Simulation summary

Crystal  Symmetry  Theory  Result
Mg₂InN  Cmcm  DFT-r2SCAN  reflectivity at 450 nm 61 %; reflectivity at 550 nm 59 %; reflectivity at 633 nm 59 %; reflectivity at 650 nm 59 %
Sr₂IrAu₃Sn₄  P-4m2  DFT-r2SCAN  total DOS at the Fermi energy calculated with SOC 0.48 per eV per atom
KNa2IrN2  Pnnm  r²SCAN + SOC  r²SCAN bandgap including SOC 2.36 eV
Fr₂OsBrClF₄  Fmm2  r²SCAN shifted to the HSE06 gap  refractive index n (λ → ∞) 1.71; ε∞ 2.91; refractive index n (λ = 589 nm) 1.75; Δn(λ → ∞) 0.174; Δn(589 nm) 0.182; direct-transition absorption onset at α = 1 × 10⁴ cm⁻¹ 3.28 eV
Sr₄Ca₄Co₇FeO₂₄  Cm  DFT-HSE06  calculated bandgap Eg for a single spin orientation 1.68 eV
BaSrCuO₃  C2/m  DFT-r2SCAN  incompressibility 99 GPa
La₄IrSn₂  C2/m  DFT-r2SCAN  absorptive part of the interband relative permittivity at 3 eV 13; absorptive part of the interband relative permittivity at 5 eV 10
LaIr₂Al₃  Cmcm  DFT-r2SCAN  worst-axis resistivity scaling figure of merit ρ0 × λ 21.3 ×10⁻¹⁶ Ω m²